Computed values

With rev-vdW-DF2, we obtain for Mo_Pt defect in a free-standing 1T-PtSe2 monolayer a stable charge state at midgap Fermi level of 0.00 e. Calculations on ZrO2, antipolar o-phase (Pbca), Mo on 12.5% and compensating vacancies on 6.25% of cation sites (stress-free, Zr26Mo4O64 SQS supercell, one configuration) with HSE06 on r2SCAN+rVV10 geometries (remark: not checked against measurements) yield a calculated band gap (counting any defect levels) of 3.0 eV. Calculations on the gas-phase reaction Si(NEtMe)4 + H2S → Si(NEtMe)3(SH) + HNEtMe with ωB97M(2)//PBE0-D3(BJ) (remark: not checked against measurements) yield a reaction enthalpy at 298 K of 4.3 kJ/mol. Calculations on the reaction 2 SiC4H11O3* → SiC4H10O3* + C4H10 + SiH2O3* at a full inhibitor layer of butyltrihydroxysilane (bound by Si(nBu)(OH)3 → SiC4H11O3* + ½ H2; 5.4 per nm²) on W(110) (clean surface) (1.48 nm² of surface per supercell) with rev-vdW-DF2//r2SCAN+rVV10 (remark: r2SCAN+rVV10 missed its lab check on layers' densities and losses; other bonds change too; the products may lie far above their lowest places) yield a reaction energy before product desorption of -0.32 eV. Calculations on a surface Ru atom (bonded to H and 9 Ru; level with the adsorbate-free surface's top heavy atom) beside intact adsorbed SiHMe3 on bare Ru(0001) slab (adsorbed at an areal density of 0.99/nm²) with PBEsol ΔSCF on r2SCAN+rVV10 geometries (remark: its lab check passed, but had no case like this; at best metastable, as a reacted form is lower) yield a Ru 3d5/2 binding energy (referenced to the Fermi level, calibrated to one measured line) of 279.72 eV and a Ru 3d5/2 chemical shift referenced to the substrate's own Ru 3d5/2 line of -0.27 eV. Calculations on the reaction Cl* + H* → HCl(g) (recombinative desorption) at the two atoms of one dimer (Si-Cl and Si-H) on otherwise clean Si(001)-2×1, with one As atom in the nearest like top site that isn't bonded to the site (2.36 nm² cell) with transition-state theory on r2SCAN+rVV10 (remark: this method missed its lab check on barriers; the products lie above the transition state; the saddle may be that of another motion) yield a log10 of k in 1/s for the activated step at a temperature of 400 °C of -6.1, a log10 of k in 1/s for the activated step at a temperature of 600 °C of -1.3, a log10 of k in 1/s for the activated step at a temperature of 800 °C of 1.7 and a log10 of k in 1/s for the activated step at a temperature of 1000 °C of 3.8. Calculations on a single W atom adsorbed on clean TiN(100) (unreacted with the surface) with RPBE (remark: the same calculation in r2SCAN+rVV10 missed its lab check) yield an adatom binding energy Eb, free-atom reference (positive = bound) of 2.78 eV. With r2SCAN+rVV10, we obtain for a free-standing brookite TiO2(010) slab with 5 cation layers (Miller indices referred to a 9.2 × 5.4 × 5.1 Å cell, clean surface) (remark: not checked against measurements) an ECoN in cation layer 1 from the surface (mean of both sides) of 4.5, an ECoN in cation layer 2 from the surface (mean of both sides) of 5.5 and an ECoN in cation layer 3 from the surface (mean of both sides) of 5.6. Calculations on the reaction OH* + CF3COOH → O2CCF3* + H2O (surface group's replacement) on hydroxylated monoclinic HfO2(-111), with 2.3 terminal OH and 2.3 bridging OH per nm² (1.31 nm² cell) with HSE06-D3(BJ)//r2SCAN+rVV10 (remark: not checked against measurements) yield a reaction energy ΔE, separated reactants → separated products of -0.95 eV, an energy of the separated products relative to the separated reactants, at the best site found of -1.24 eV, a reaction energy ΔE, separated reactants → adsorbed products (before desorption) of -2.07 eV and an energy required to desorb the gaseous product of 1.13 eV. Calculations on a Cl interstitial in Al3Ni5 (space group Cmmm) (a < b setting) with RPBE + defect scattering theory (remark: not checked against measurements; a host atom left its site as it relaxed) yield a Tr(Δρ0)/(3c) (c → 0) of 35.5 μΩ cm per at.%. Calculations on an In atom (bonded to 6 O; 3.84 Å from the defect) at an O vacancy holding one H (charge +1; as H on metal; the missing O was bonded to 2 In and 2 Zn; nearest metals Zn at 1.9 Å, In at 2.1 Å, In at 2.9 Å, Zn at 3.1 Å and Ga at 3.1 Å) in amorphous oxide with a metal composition of In:Ga:Zn = 3:1:2 with DFT (r2SCAN) (remark: such values missed their lab check, which had only other elements; a learned potential made the glass) yield a C_Q(¹¹⁵In) of -214 MHz and an asymmetry parameter η of the electric field gradient tensor of 0.35. Calculations on polar Pca2₁ Hf0.5Zr0.5O2 containing Mg on 3.12% of cation sites together with compensating O-site vacancies on 1.56% of O sites ((111)-oriented film at +3% epitaxial strain, biaxial, one Zr16Hf15MgO63 special quasirandom structure, uniform switching in which polar layers become spacers and vice versa) with r2SCAN+rVV10 (remark: another path to the same state is lower) yield a V‡ per cation site of 36.00 Å3 and a calculated band gap (at the transition state) of 4.3 eV. With r2SCAN-D4//ωB97X-D3(BJ), we obtain for gaseous BH2(SiH3) (name: (silyl)borane) (remark: not checked against measurements) a vertical ionization energy of 10.68 eV, an adiabatic IE of 9.34 eV, a vertical EA of 0.79 eV, an adiabatic EA of 1.06 eV and a negative-ion vertical detachment energy of 1.15 eV. With DFT (r2SCAN), we obtain for an O atom (of a hydroxyl; neighbours Zn at 1.97 Å (which has 4 O), Zn at 2.18 Å (4 O), In at 2.20 Å (6 O); H at 0.974 Å; 0.97 Å from the defect) at interstitial H (charge -1; as a hydroxyl; nearest metals Zn at 2.5 Å, Zn at 2.6 Å, In at 2.7 Å, Ga at 3.0 Å and Zn at 3.0 Å) in amorphous In-Ga-Zn oxide (In:Ga:Zn = 1:3:6) (remark: such values missed their lab check; a learned potential made the glass; it may ionize in a larger cell; metals trap two of the electrons, and in HSE06 such forms are almost never as stable as charge +1; includes a lasting rearrangement of the glass) a ¹⁷O NMR quadrupolar coupling parameter C_Q of -6.20 MHz and an asymmetry parameter η of the electric field gradient tensor of 0.72. With ωB97M-V//ωB97X-D3(BJ), we obtain for the gas-phase dissociation RuCp⁻ → Ru + Cp⁻ (remark: not checked against measurements; a ground state's spin is unsure; an atom's spin-orbit lowering may be too small) a fragmentation energy at 0 K of 2.02 eV. With TASK, we obtain for Cu2CaSi2 (space group I4/mmm) (remark: not checked against measurements) a G/A (ballistic) across (001) of 0.666 ×10¹⁵ S/m², a G/A (ballistic) across (100) of 0.562 ×10¹⁵ S/m², a G/A (ballistic) across (110) of 0.552 ×10¹⁵ S/m², a G/A (ballistic) across (101) of 0.588 ×10¹⁵ S/m², a G/A (ballistic) across (111) of 0.565 ×10¹⁵ S/m² and an average Sharvin conductance per unit area over all plane orientations of 0.604 ×10¹⁵ S/m².